Simulation summary

compound & space group & method & remark & result \\
\hline
hexagonal As1 C1 Hf1 Nb1 & P-6m2, no. 187 & DFT-r2SCAN & - & electric field gradient V_zz at Hf 1.21 ×10²¹ V/m²; η_Q(Hf) 0.00; modulus of the hafnium nuclear quadrupole coupling e²Qq/h 98.8 MHz; highest Hf NQR frequency 21.2 MHz; electric field gradient V_zz at Nb -1.75 ×10²¹ V/m²; η_Q(Nb) 0.00 \\
tetragonal Ga1 Ir1 Ni1 V1 & I-4m2, no. 119 & DFT-r2SCAN & - & modulus of the nickel nuclear quadrupole coupling e²Qq/h 7.23 MHz; highest Ni NQR frequency 3.61 MHz; electric field gradient V_zz at Ga 2.78 ×10²¹ V/m²; η_Q(Ga) 0.00; modulus of the gallium nuclear quadrupole coupling e²Qq/h 11.5 MHz; highest Ga NQR frequency 5.74 MHz \\
CaCoGa6 & P4/mmm & DFT-r2SCAN & - & theoretical VBM–CBM gap 0.00 eV \\
Ra2ScO3F & I4mm & DFT-r2SCAN & - & theoretical E_g^dir 4.23 eV; theoretical energy gap including spin-orbit interaction 4.08 eV \\
monoclinic Ge1 Se6 Sn5 & C2/m, no. 12 & r²SCAN+rVV10 & - & real part of the relative permittivity at 633 nm 16; imaginary relative permittivity (2nk) at 633 nm 43 \\
TbEr(PO4)2 & I-4m2 & DFT-r2SCAN & - & hole eff. mass (ab plane) 2.4 m₀; hole mass parallel to the c-axis 8.3 m₀ \\
monoclinic F4 Mn1 Tl1 & C2/c, no. 15 & r²SCAN+U & - & net magnetization 0.51 T \\
AgCdSb & F-43m & r²SCAN+rVV10 & metallic, and in good metals electrons carry most of the heat & ratio of bulk modulus to shear modulus 6.25; longitudinal wave velocity 3.31 km/s; transverse speed of sound 1.20 km/s; average sound speed v_avg 1.37 km/s; θ_D 141 K; minimum lattice thermal conductivity κ_min 0.39 W/(m·K) \\